compound & space group & system & theory & result & lab value \\
\hline
NaNiO₆Pt₂ & C2/m, #12 & - & r²SCAN & formation enthalpy -0.97 eV/atom & - \\
Ni₄SiTb & Cmmm, #65 & (221) face, non-spin-polarized & r²SCAN & E_surf 2.06 J/m2 & - \\
MoRe₂Ti₃ & Cmmm, #65 & (101) face & r²SCAN & E_surf 2.83 J/m2 & - \\
HgMgS₄Zn₂ & I-42m, #121 & - & HSE06 with spin-orbit coupling where it matters, averaged at 300 K, over all directions & avg. mh* at the HSE06 level 0.92 m_0 & - \\
CaPbTe₂ & R-3m, #166 & - & an optimally tuned hybrid (PBE-based, with a spin-orbit correction) & calculated smallest vertical gap minus fundamental gap at the optimally tuned hybrid level 0.00 eV & - \\
AgLaS₃Sr & Pnma, #62 & (101) face & r²SCAN & E_surf 0.61 J/m2 & - \\
rhombohedral AlBiO₃ & - & - & HSE & calculated direct band gap 4.11 eV; calculated SOC-corrected band gap 3.67 eV & - \\
Ni₄ZnZr & F-43m, #216 & - & r²SCAN & G-modulus 78 GPa; elastic modulus 205 GPa & - \\
Al2HfO5 & Cmcm & (011) surface & r²SCAN & VBM depth below vacuum 6.77 eV & - \\
Br₆GdTl₃ & C2, #5 & (111) face & r2SCAN+rVV10 & E_surf 0.21 J/m2 & - \\
orthorhombic perovskite calcium titanate & - & - & a calculation of effective masses (r2SCAN on HSE06's structure, without spin-orbit coupling) & energy separation between the VBM and the opposite-spin valence band edge 0.00 eV & - \\
Ge₂₃O₄₈Sb & C2, #5 & - & r2SCANh & atomic volume 13.7 A^3/atom & - \\
Mo6Co7 & R-3m & (10-14) surface & r²SCAN & E_vac − EF 4.32 eV & - \\
C₃Cr₂Ta₂ & R-3m, #166 & - & r²SCAN & mass per unit volume 10.76 g cm⁻³; cohesive energy per atom 6.92 eV/atom; D(EF) 0.177 per eV per atom & - \\
chalcopyrite silver gallium selenide & - & - & HSE & calculated direct band gap 1.39 eV; mass per unit volume 5.54 g cm⁻³; formation energy with respect to competing phases -64 meV per atom & band gap = 1.8 eV (chalcopyrite, 298 K), density = 5.84 g/cm³ (chalcopyrite, X-ray) \\
FTi₁₆ & P-3m1, #164 & non-spin-polarized & r²SCAN & formation enthalpy -0.22 eV/atom & - \\